Task: estimate the DFT (r2SCAN) result for substitutional Sb on the Ge/Si site at the CoSi<sub>2</sub>(001)/Si<sub>0.5</sub>Ge<sub>0.5</sub>(001) interface (impurity sheet density 1.62×10¹⁴ cm⁻²) (remark: a nearly equal site gives another shift; an idealized interface; this method failed its lab check).
Answer: Schottky barrier height for electrons 0.07 eV and Schottky barrier height for holes 0.53 eV

Task: estimate the r2SCAN with HSE06 band edges result for Sn on AlGaN2(10-10) (remark: this method failed its lab check).
Answer: n-SBH 1.63 eV and p-SBH 2.55 eV

Task: estimate the r2SCAN+rVV10 with HSE06 band edges result for P6<sub>3</sub>/mmc Co (10-10)/P6<sub>3</sub>/mmc MnTe (10-12) (remark: this method failed a lab check: a barrier's change between two metals on one substrate).
Answer: n-SBH 0.69 eV and p-SBH 0.37 eV

Q: What does r2SCAN+rVV10 with HSE06 band edges give for the scheelite-structured BaWO<sub>4</sub> (001)–Fe (110) interface?
A: The n-SBH is 1.74 eV.